Crystal & Symmetry & System & Functional & Remark & A$_{iso}$(¹²¹Sb) [MHz] & Anisotropic ¹²¹Sb hyperfine constant b (A∥ = a + 2b) [MHz] \\
\hline
diamond cubic silicon & Fd$\bar{3}$m & Sb-Zn pair (Sb$_{Si}$–Zn$_{Si}$), charge 0, spin 1/2, about Cs symmetry, nucleus: Sb with 3 Si at 2.54 Å and 1 Zn at 2.57 Å, part of the defect, 3.91 Å from the atom with the most spin & DD-PBE0 on HSE06 geometries & probably depends on the cell's size; the isotropic part lacks core polarization & -43.5 & 5.46 \\